DFT results

Ba16Mn7CrO32 (C2/m)
functional: r²SCAN+U
crystal density: 6.31 g/cm3
energy relative to the most stable decomposition products: 32 meV atom⁻¹

Y2CuAg (P4/mmm)
functional: DFT-r2SCAN
crystal density: 6.51 g/cm3
energy relative to the most stable decomposition products: 12 meV atom⁻¹
E<sub>coh</sub>: 4.02 eV/atom
total DOS at the Fermi energy: 0.55 per eV per atom

InAl3As4 (P-43m)
functional: DFT-r2SCAN
crystal density: 4.26 g/cm3
energy relative to the most stable decomposition products: 11 meV atom⁻¹
E<sub>coh</sub>: 3.64 eV/atom

IrGaSrO<sub>6</sub> (P312)
functional: DFT-r2SCAN
crystal density: 6.02 g/cm3
energy relative to the most stable decomposition products: 76 meV atom⁻¹
E<sub>coh</sub>: 4.80 eV/atom

SnS<sub>3</sub> (P2<sub>1</sub>/m)
functional: r²SCAN+rVV10
crystal density: 3.66 g/cm3
energy relative to the most stable decomposition products: 182 meV atom⁻¹
E<sub>coh</sub>: 3.38 eV/atom

antifluorite potassium oxide (Fm-3m)
functional: r²SCAN+rVV10
crystal density: 2.48 g/cm3
E<sub>coh</sub>: 2.78 eV/atom
experiment: density = 2.3 g/cm³ (298 K), cohesive energy = 789 kJ/mol (atomization enthalpy from thermochemical formation enthalpies)

HfFeI<sub>6</sub> (P-31c)
functional: r²SCAN+rVV10
crystal density: 5.67 g/cm3
energy relative to the most stable decomposition products: 7 meV atom⁻¹
E<sub>coh</sub>: 3.30 eV/atom

Zr2CdSn3 (Pmma), no spin
functional: DFT-r2SCAN
crystal density: 7.99 g/cm3
E<sub>coh</sub>: 4.09 eV/atom
total DOS at the Fermi energy: 0.438 per eV per atom

CrFeAs4 (P2/m)
functional: DFT-r2SCAN
crystal density: 6.86 g/cm3
energy relative to the most stable decomposition products: 28 meV atom⁻¹
E<sub>coh</sub>: 3.45 eV/atom
total DOS at the Fermi energy: 0.36 per eV per atom

cubic Laves phase V<sub>2</sub>Zr, nonmagnetic calculation
functional: DFT-r2SCAN
crystal density: 6.51 g/cm3
E<sub>coh</sub>: 4.93 eV/atom
total DOS at the Fermi energy: 1.983 per eV per atom
experiment: V2Zr (Fd-3m): density = 6.4 g/cm³

Ta<sub>4</sub>Sr<sub>5</sub>O<sub>15</sub> (P-3c1)
functional: DFT-r2SCAN
crystal density: 7.27 g/cm3
energy relative to the most stable decomposition products: -15 meV atom⁻¹
E<sub>coh</sub>: 6.80 eV/atom

Al<sub>5</sub>Pd<sub>3</sub>Y<sub>2</sub> (Ibam)
functional: DFT-r2SCAN
crystal density: 5.70 g/cm3
energy relative to the most stable decomposition products: 42 meV atom⁻¹
E<sub>coh</sub>: 4.68 eV/atom
total DOS at the Fermi energy: 0.39 per eV per atom

Mg3SeS2 (P-3m1)
functional: r²SCAN+rVV10
crystal density: 3.25 g/cm3
energy relative to the most stable decomposition products: 11 meV atom⁻¹
E<sub>coh</sub>: 4.00 eV/atom

chromium vanadate-III
functional: r²SCAN+U+rVV10
crystal density: 4.07 g/cm3
energy relative to the most stable decomposition products: -19 meV atom⁻¹

CaTa3S6 (P63/mcm)
functional: DFT-r2SCAN
crystal density: 6.20 g/cm3
energy relative to the most stable decomposition products: -33 meV atom⁻¹
E<sub>coh</sub>: 5.91 eV/atom
total DOS at the Fermi energy: 0.34 per eV per atom

Ru<sub>15</sub>GeB<sub>24</sub> (P3m1)
functional: DFT-r2SCAN
crystal density: 8.15 g/cm3
energy relative to the most stable decomposition products: 111 meV atom⁻¹
E<sub>coh</sub>: 6.40 eV/atom
total DOS at the Fermi energy: 0.21 per eV per atom